Computed values

At the r²SCAN + SOC level, Ge2 Pt1 Y1 (space group Immm, #71) (remark: The undoped crystal's own electrons and holes change the coefficient by 10 μV/K or more up to 10²¹ per cm³ at 300 K, up to 10²¹ at 600 K and up to 10²¹ at 900 K, and the second set's often at heavier doping and lower temperature too. Those values hang on the overlap, and on giving electrons and holes the same relaxation time. HSE06 gives these bands no gap) shows an undoped thermopower at 300 K with ∇T along c of -8 μV K⁻¹. According to r²SCAN + SOC, BeP2 (space group P21/c) has a 900 K thermoelectric power (TEP) without doping of 7 μV K⁻¹. According to r²SCAN + SOC, Pb1 Sb2 Te4 (space group R-3m, #166) (remark: The undoped crystal's own electrons and holes change the coefficient by 10 μV/K or more up to 10¹⁸ per cm³ at 300 K, up to 10¹⁹ at 600 K and up to 10²⁰ at 900 K, and the second set's often at heavier doping and lower temperature too. Those values hang on the gap, and on giving electrons and holes the same relaxation time. r2SCAN can close a real gap. HSE06 gives these bands a gap of 0.12 eV) has a 600 K thermoelectric power (TEP) without doping of 10 μV K⁻¹ and a 900 K thermoelectric power (TEP) without doping of 13 μV K⁻¹. According to r²SCAN + SOC, Sb2 Sn2 Te5 (space group P-3m1, #164) (remark: The undoped crystal's own electrons and holes change the coefficient by 10 μV/K or more up to 10¹⁸ per cm³ at 300 K, up to 10¹⁹ at 600 K and up to 10²⁰ at 900 K, and the second set's often at heavier doping and lower temperature too. Those values hang on the gap, and on giving electrons and holes the same relaxation time. r2SCAN usually makes a gap too narrow. HSE06 gives these bands a gap of 0.15 eV) has an intrinsic Seebeck coefficient along the a axis at 900 K of 86 μV K⁻¹. According to r²SCAN + SOC, Ag3 P7 Sn1 (space group P2_1/m, #11) (remark: The undoped crystal's own electrons and holes change the coefficient by 10 μV/K or more up to 10¹⁸ per cm³ at 600 K and up to 10¹⁹ at 900 K, and the second set's often at heavier doping and lower temperature too. Those values hang on the gap, and on giving electrons and holes the same relaxation time. r2SCAN usually makes a gap too narrow. HSE06 gives these bands a gap of 1.09 eV) has a 300 K thermoelectric power (TEP) without doping of -277 μV K⁻¹. According to r²SCAN + SOC, Ba3 P6 Si4 (space group P2_1/m, #11) (remark: The undoped crystal's own electrons and holes change the coefficient by 10 μV/K or more up to 10¹⁹ per cm³ at 900 K, and the second set's often at heavier doping and lower temperature too. Those values hang on the gap, and on giving electrons and holes the same relaxation time. r2SCAN usually makes a gap too narrow. HSE06 gives these bands a gap of 1.08 eV) has an intrinsic S at T = 300 K along the principal axis with the smallest σ of 693 μV K⁻¹. At the r²SCAN + SOC level, Ca1 Sr2 Te3 (space group P-3m1, #164) shows an undoped thermopower at 900 K with ∇T along c of -302 μV K⁻¹. According to HSE06 + SOC, Ba1 F1 Sc1 Se2 (space group P4/mmm, #123) has an undoped thermopower at 900 K with ∇T along c of 155 μV K⁻¹.